Simulation summary

Crystal, Space group, System, Method, Result
monoclinic VHf₂ScC₄, #10, -4.5% biaxial strain in the (010) plane, rSCAN, density of states N(E) averaged over approximately E_F ± 0.2 eV 0.176 states/eV per atom
hexagonal ordered Ba₀.₅Sr₀.₅CoO₃, #187, -, r²SCAN, density of states N(E) averaged over approximately E_F ± 0.2 eV 0.382 states/eV per atom; electron spin polarization in an energy window around E_F -99.97 %; highest spin moment of any atom 0.789 Bohr magnetons; ΔE (vs. P4/mmm phase) -124.9 meV atom⁻¹
monoclinic Ni₆Mn₂Co, #12, on the lattice of CoPd2Ni6, r²SCAN, density of states N(E) averaged over approximately E_F ± 0.2 eV 0.673 states/eV per atom; electron spin polarization in an energy window around E_F -57.00 %; highest spin moment of any atom 3.605 Bohr magnetons
rhombohedral MoSrF₆, #166, -, r²SCAN+rVV10, density of states N(E) averaged over approximately E_F ± 0.2 eV 0.733 states/eV per atom; electron spin polarization in an energy window around E_F 100 %; highest spin moment of any atom 1.734 Bohr magnetons
orthorhombic GePbC, #46, at 9 GPa, WC, density of states N(E) averaged over approximately E_F ± 0.2 eV 0.343 states/eV per atom
trigonal Ag₇Cu₂, #162, at 12 GPa, r²SCAN+D4, density of states N(E) averaged over approximately E_F ± 0.2 eV 0.216 states/eV per atom
hexagonal Co₅Ir, #189, -, BEEF-vdW, density of states N(E) averaged over approximately E_F ± 0.2 eV 1.048 states/eV per atom; electron spin polarization in an energy window around E_F -26.91 %; highest spin moment of any atom 1.689 Bohr magnetons; E_MAE (easy axis > 0) 1.840 meV atom⁻¹; MAE density (easy axis if positive) 26.72 MJ/m³; m_L (most magnetic element) 0.103 Bohr magnetons
hexagonal AlMn₃, #194, on the lattice of Mn3Ga, LDA, density of states N(E) averaged over approximately E_F ± 0.2 eV 1.478 states/eV per atom; electron spin polarization in an energy window around E_F 13.55 %; highest spin moment of any atom 0.460 Bohr magnetons
orthorhombic SnTi₃, #63, -, OFR2, density of states N(E) averaged over approximately E_F ± 0.2 eV 0.958 states/eV per atom
Tl2Se, P-3m1, on the lattice of In2Se, PBEsol, density of states N(E) averaged over approximately E_F ± 0.2 eV 0.233 states/eV per atom; isotropic shear modulus μ (Hill approximation) 14.41 GPa; Hill Young's modulus E_H 38.99 GPa; c11 66.33 GPa; c12 19.49 GPa; c13 47.82 GPa
tetragonal CuAg₂SbTe₄, #82, -, LAK, density of states N(E) averaged over approximately E_F ± 0.2 eV 0.120 states/eV per atom
hexagonal SnCoTi, #189, -, PBEsol, density of states N(E) averaged over approximately E_F ± 0.2 eV 0.649 states/eV per atom; electron spin polarization in an energy window around E_F 31.22 %; highest spin moment of any atom 0.583 Bohr magnetons
Y5As4Te, Immm, -, vdW-DF, density of states N(E) averaged over approximately E_F ± 0.2 eV 0.194 states/eV per atom
rhombohedral Al₃Ir₃Si, #166, on the lattice of Co3Al3Si, HSE06, density of states N(E) averaged over approximately E_F ± 0.2 eV 0.293 states/eV per atom; isotropic shear modulus μ (Hill approximation) 158.7 GPa; Hill Young's modulus E_H 423.7 GPa; c11 693.2 GPa; c12 344.1 GPa; c13 279.0 GPa
MnFe2Pt2Pd, P4/mmm, on the lattice of MnFe2Pt2Ni, r²SCAN, density of states N(E) averaged over approximately E_F ± 0.2 eV 0.575 states/eV per atom; electron spin polarization in an energy window around E_F -52.12 %; highest spin moment of any atom 3.917 Bohr magnetons
monoclinic AuCo₃Hf₄, #6, on the lattice of Hf4Pt3Au, HSE06, density of states N(E) averaged over approximately E_F ± 0.2 eV 0.556 states/eV per atom